DFT results

According to DFT-PBEsol, hcp copper (#194) (+4.5% equibiaxial strain in (0001), other strain components zero) has a lowest zone-center optical phonon frequency (negative if imaginary) of 109.0 cm^-1.